{"compound": "GaAl2N2As", "space_group": "P21", "system": "(100) surface, 10.3 Å film", "method": "DFT-PBE", "mean nearest-neighbour distance [Å]": 1.995, "slab thickness between the outermost nuclei [Å]": 9.493, "shortest interatomic distance [Å]": 1.827}
{"compound": "ThWB4", "space_group": "Cmmm", "system": "(010) surface, 4.8 Å film", "method": "DFT-r2SCAN", "work function φ [eV]": 3.2}
{"compound": "monoclinic ZnGeO2", "space_group": "#6", "method": "MACE-MPA-0 (machine-learned potential)", "E_form [eV/atom]": -1.3}
{"compound": "monoclinic SnGe6Si3", "space_group": "#8", "system": "As_Si center (site 1 of 3), 1 in 9", "method": "DFT-PBEsol", "cell length a [Å]": 13.31, "b [Å]": 4.058, "lattice parameter c [Å]": 9.857, "average bond length at the dopant site (4 nearest neighbors) [Å]": 2.482, "per-atom volume change ΔV/V_0 [%]": 1.024}
{"compound": "tetragonal Co2Pd(110) slab", "space_group": "#139", "system": "9.2 Å film", "method": "MEAM (force field)", "E_surf [J/m²]": 2.1}
{"compound": "rhombohedral Sc2Y(11-20) slab", "space_group": "#166", "system": "5.0 Å film", "method": "DFT-PBEsol", "E_surf [J/m²]": 1.3}
{"compound": "orthorhombic GaAl4As5(100) slab", "space_group": "#44", "system": "8.0 Å film", "method": "DFT-PBEsol", "EA [eV]": 4.2}
{"compound": "orthorhombic Nb2AsP(010) slab", "space_group": "#44", "system": "3.4 Å film", "method": "RPBE", "valence band maximum below the vacuum level [eV]": 4.8}
{"compound": "monoclinic Sr2HfZrO6", "space_group": "#12", "method": "DFT-PBE", "m_e* [m₀]": 0.62}
{"compound": "calcite-type InBO3", "space_group": "R-3c", "system": "neutral In vacancy, 40-atom cell", "method": "mBJ", "calculated largest eigenvalue gap in the neighborhood of the Fermi level [eV]": 3.845, "calculated E_gap (HOMO-LUMO) [eV]": 0.000, "experiment": "undoped InBO3 (calcite type, R-3c): band gap = 5.3 eV (powder)"}
{"compound": "tetragonal BeCdSn2P4(100) slab", "space_group": "#82", "system": "11.3 Å film", "method": "PBE+D3", "remark": "doubtful: it includes the strain energy of another functional's geometry", "E_surf [J/m²]": 1.0}
{"compound": "cubic Ga4Sb3P", "space_group": "#215", "method": "DFT-PBEsol", "cell volume per atom [Å3/atom]": 26}